Simulation summary

According to r2SCAN meta-GGA, RhAu2In2Bi2 [C2/m] has an electrons per atom (filled shells, Rh 4d) of 8.5, a band centre from the Fermi level (filled shells, Rh 4d) of -2.22 eV, an electrons per atom (filled shells, Au 5d) of 9.6, a band centre from the Fermi level (filled shells, Au 5d) of -4.83 eV, an electrons per atom (filled shells, In 5s) of 1.4 and a band centre from the Fermi level (filled shells, In 5s) of -5.39 eV.

According to r2SCAN meta-GGA, Sr₂NiGe₃ [Pmm2, #25] has an electrons per atom (filled shells, Ni 3d) of 9.0, a band centre from the Fermi level (filled shells, Ni 3d) of -1.65 eV, an electrons per atom (filled shells, Ge 4s) of 1.5, a band centre from the Fermi level (filled shells, Ge 4s) of -8.68 eV, an electrons per atom (filled shells, Ge 4p) of 3.3 and a band centre from the Fermi level (filled shells, Ge 4p) of -2.69 eV.

According to r2SCAN+U, Ca2NiTaO6 [P21/m] has an electrons per atom (filled shells, Ni 3d) of 8.1, a band centre from the Fermi level (filled shells, Ni 3d) of -3.26 eV, an electrons per atom (filled shells, Ta 5d) of 2.4, a band centre from the Fermi level (filled shells, Ta 5d) of -4.35 eV, an electrons per atom (filled shells, O 2p) of 5.1 and a band centre from the Fermi level (filled shells, O 2p) of -2.67 eV.

At the r2SCAN meta-GGA level, Sc₂TiIn [Cmcm, #63] shows an electrons per atom (filled shells, In 5p) of 3.0 and a band centre from the Fermi level (filled shells, In 5p) of -1.85 eV.